First-principles data

Compound	Symmetry	Case	Functional	Remark	Result
diamond-cubic Ge	Fd3̄m	B at an interstitial site, charge +1, no free-carrier scattering, 1e20 defects/cm³, 300 K, relaxation-time approximation	r2SCAN + T-matrix and Boltzmann transport	this method missed its lab check on dopants that give free carriers	phonon frequency (below which 50% of the heat is carried) 1.1 THz; phonon mean free path (below which 50% of the heat is carried) 920 nm
initially bare Si(100), with buckled dimers (p(2×2)), after adsorbing 1.7 HCl per nm²	-	removal of one surface atom as SiCl2(g), 1.18 nm² cell	HSE06//r2SCAN+rVV10	not checked against measurements; an upper bound	removal energy (at the easiest site found, with any ligands taken from the surface) 5.26 eV
conversion of adsorbed MoF₅ and adsorbed SiH₃ into adsorbed MoF₄ and adsorbed SiH₃F on Si-terminated tetragonal MoSi₂(112)	-	-	RPBE//rev-vdW-DF2	no saddle, as the path falls straight to the products; further bonds break past the saddle	energy of the proposed path's top above the separately adsorbed reactants 0.67 eV
gas-phase reaction GeF4(NMe3) → GeF4 + NMe3	-	-	a collision-limit estimate on ωB97M(2)//PBE0-D3(BJ)	not checked against measurements	log10 of an upper bound on the high-pressure rate constant in s⁻¹ (200 °C) 8.4; log10 of an upper bound on the high-pressure rate constant in s⁻¹ (300 °C) 10.1; log10 of an upper bound on the high-pressure rate constant in s⁻¹ (400 °C) 11.3
MoO(OH)Cl2 adsorbed on Si-terminated Mo5Si3(110)	-	-	optB88-vdW//rev-vdW-DF2	the same calculation in rev-vdW-DF2 missed its lab check; a bond is so stretched that an adsorbate may be little more than its pieces; some starts fell apart, so it may be short-lived	formation energy (against Mo(s), HCl(g), H2O(g) and H2(g)) -4.10 eV
low-density amorphous structure of InGaZnO₄ at 5.53 grams per cubic centimetre	-	O atom (neighbours Ga at 1.85 Å (which has 4 O), Ga at 1.88 Å (4 O), Zn at 2.05 Å (5 O); 2.61 Å from the defect) at interstitial H (charge -1; as H on metal; nearest metals Ga at 1.7 Å, Ga at 2.0 Å, Zn at 2.9 Å, Ga at 2.9 Å and Ga at 3.4 Å)	r²SCAN	such values missed their lab check; a learned potential made the glass; usually not the lowest form at this charge; includes a lasting rearrangement of the glass	quadrupole coupling C_Q of ¹⁷O 4.40 MHz; field-gradient asymmetry η 0.45
a-SiO₂ surface at a coverage of 4.1 OH/nm²	-	band of the torsion of OH bonded to Si (the lower in wavenumber of 2 such; one mode per cell) at the reacting site after the step O-H* + SiMe3(NMe2) → O-SiMe2(NMe2)* + CH4, 1.5 nm² cell	r2SCAN+rVV10	not checked against measurements; one small patch, and a learned potential made the glass; noisy force constants; the product may have lower forms	infrared intensity (per cell, field normal to the surface) 0.3 km/mol
parallel bilayer of BN midway between Ab Bc and Ab Ca stacking	-	sites lettered from the bottom, anions in capitals, in an applied vertical field D/ε0, positive upward, atoms held fixed	rev-vdW-DF2	not checked against measurements	energy relative to Ab Bc stacking at 2 V/nm 4.98 meV per unit cell
gas-phase dissociation RhCp(CO)⁺ → RhCp + CO⁺	-	-	ωB97M-V//ωB97X-D3(BJ)	not checked against measurements	dissociation energy at 0 K 9.17 eV
one O2 molecule on free-standing monolayer 1H-WSe2 with two Se vacancies, one in each face and as close as they can be	-	-	HSE06-D3(BJ) on r2SCAN+rVV10 geometries	r2SCAN+rVV10 missed its lab check on the few such cases measured; one such state, which may not be the lowest	energy relative to the free gas (dissociated and chemisorbed) -8.71 eV
interstitial oxygen in amorphous indium gallium oxide (In:Ga = 1:5)	-	at a site where it rests at charge 0 as a peroxide ion, with O bonded to Ga at 1.89 Å, In at 2.19 Å, and O bonded to Ga at 1.92 Å, Ga at 1.99 Å, Fermi level at the conduction band minimum, against ½O2	HSE06	a learned potential made the glass; not checked against measurements, and a related check on crystals missed; one site in one model	formation energy (charge 0) 1.12 eV; formation energy (charge -2) -1.83 eV
4H-SiC	P63mc	interstitial O, 4H polytype, charge +1, spin 1/2, about Cs symmetry	DD-PBE0 on HSE06 geometries	-	net spin on all the C atoms 0.86 electrons; net spin on all the O atoms 0.05 electrons; net spin on all the Si atoms 0.08 electrons
CH3CH2NHCH3 adsorbed on Ni/Si-terminated NiSi(111)	-	-	optB88-vdW//rev-vdW-DF2	the same calculation in rev-vdW-DF2 missed its lab check on binding energies	harmonic free energy of adsorption at 10 Pa (200 °C) -0.25 eV; harmonic free energy of adsorption at 10 Pa (300 °C) 0.01 eV; harmonic free energy of adsorption at 10 Pa (400 °C) 0.27 eV
interstitial C at the coincidence interface of Si-terminated CoSi2(111) with N-terminated wurtzite AlN(000-1)	-	one solute atom per 1.10 nm², matched at 9:13 surface cells, rotated by 13.9°, AlN strained by 0.7% and 0.7%	RPBE	the same calculation in r2SCAN missed its lab check; an idealized interface, with no sites tried inside the AlN; the conductor would break within itself first	Rice-Wang change in the work of separation per solute atom (negative if embrittling) (solute on the CoSi2 fracture surface) 0.84 eV
peroxide O-O bond arising from self-trapping of holes (net charge +2) in amorphous In-Ga-Zn-O with [In]:[Ga]:[Zn] = 3:2:1	-	Fermi level at the conduction band minimum, against the perfect film	HISS	a learned potential made the glass; not checked against measurements, and a related check on crystals missed	standard deviation over sites at the top of the valence band of the formation energy (charge +2) 0.41 eV
gas-phase dissociative ionization e⁻ + WO2(OMe)2 → WO(OMe)2⁺ + O + 2 e⁻	-	-	B2GP-PLYP-D3(BJ)//ωB97X-D3(BJ)	not checked against measurements	thermochemical threshold energy at 0 K 14.21 eV